We ran r²SCAN on a dilute Y solute in Ta3GaC in Cmcm and found that its heat of solution of Y is 0.59 eV, its heat of solution of Y at saturation is 2.45 eV and its change of volume by one atom of Y is 8.7 Å³. We ran r²SCAN on yttrium dissolved at low concentration in trigonal Hf6CN2 in P-31m and found that its heat of solution of Y is 0.89 eV, its heat of solution of Y at saturation is 0.94 eV and its change of volume by one atom of Y is 5.6 Å³. When yttrium dissolved at low concentration in orthorhombic Ti4BN2 in Cmcm is calculated with r²SCAN, the heat of solution of Y is 1.18 eV, the heat of solution of Y at saturation is 1.47 eV and the change of volume by one atom of Y is 10.3 Å³. We ran r²SCAN on yttrium dissolved at low concentration in orthorhombic V4SiC2 in Cmcm and found that its heat of solution of Y is 0.80 eV, its heat of solution of Y at saturation is 1.52 eV and its change of volume by one atom of Y is 13.0 Å³. When a dilute Y solute in Zr2Si in I4/mcm is calculated with r²SCAN, the heat of solution of Y is 0.63 eV, the heat of solution of Y at saturation is 0.75 eV, the change of volume by one atom of Y is 6.6 Å³ and the binding energy of Y with a vacancy is 0.26 eV. We ran r²SCAN on a dilute Y solute in MgZr5N6 in C2/m and found that its heat of solution of Y is -2.79 eV, its heat of solution of Y at saturation is 0.17 eV and its change of volume by one atom of Y is 7.5 Å³. We ran r²SCAN on yttrium dissolved at low concentration in orthorhombic Ti3SiN in Cmcm and found that its heat of solution of Y is 1.07 eV, its heat of solution of Y at saturation is 1.79 eV and its change of volume by one atom of Y is 11.6 Å³. When yttrium dissolved at low concentration in rhombohedral Sc3Hf5N8 in R-3m is calculated with r²SCAN, the heat of solution of Y is -1.98 eV, the heat of solution of Y at saturation is 0.35 eV and the change of volume by one atom of Y is 5.6 Å³.